Simulation summary

formula; symmetry; case; theory; remark; result
TiTa₂Nb₂ (100) surface; C2/m; d_slab = 20.0 Å; HSE; -; theoretical E_g 0.00 eV
TiWSi; Pnma; (001) surface, 8.0 Å film; HSE; -; work function 4.54 eV
Ti₆InBi; Amm2; neutral titanium-on-indium antisite defect (Ti_In), 32-atom host supercell; BEEF-vdW; -; near-Fermi-level density of states (DOS, window half-width ≈ 0.4 eV) 1.319 states/eV per atom
Ti₂Ru₃Ga; P-3m1; indium dopant on a gallium site (In_Ga), 1 of 6 replaced; TM; doubtful: it includes the strain energy of another functional's geometry; substitutional energy 1.15 eV